DFT results

Fe2CoNi (space group Cmcm), (001) surface, 8.2 Å film
functional: PBEsol
density of states within about 0.2 eV of the Fermi level: 0.958 states/eV per atom
spin polarisation near the Fermi level: -65.75 %
largest spin moment on one atom: 2.930 μB

Na2Au3 (space group Immm)
functional: PET-MAD-S 1.6 (machine-learned potential)
remark: without LO-TO splitting
highest zone-center phonon frequency: 187 cm⁻¹